DFT results

| formula | symmetry | method | remark | highest phonon wavenumber at q = 0 (without LO–TO splitting) [cm-1] |
|---|---|---|---|---|
| Er2B2O5Cl2 | Pbam | r²SCAN | without LO-TO splitting | 1490 |